Calculated properties

| Crystal | Space group | Case | Method | Remark | Result |
|---|---|---|---|---|---|
| GeSiO4 | I41md, tetragonal | - | PBEsol | - | lattice constant a 6.102 Å; lattice constant c 5.570 Å; density 5.275 g/cm³; mean distance to the nearest neighbour 1.789 Å; shortest distance between two atoms 1.765 Å |
| InTe | R3m | sheet, 2 layers | vdW-DF | - | ionization energy 5.19 eV |
| SrCuNiAs2(100) surface | I-4m2, tetragonal | 4.1 Å film | PBEsol | doubtful | density of states within about 0.2 eV of the Fermi level 0.334 states/eV per atom |
| Mn2CoIrSi2 | Pmc21 | - | LDA | - | energy of formation -0.41 eV/atom |